r2SCAN+rVV10 run on H-terminated Si(111) with one H per top-layer Si atom, etch step (*Si)GeBr3 + H(g) → *Si• + GeHBr3(g) (H• breaking the last Ge-Si back bond, from the Ge side), periodic surface cell, 1.15 nm² in area (remark: not checked against measurements) finished: adsorption energy before reaction (negative if bound) = -0.06 eV, reaction energy (from the separated reactants to the separated products) = -0.53 eV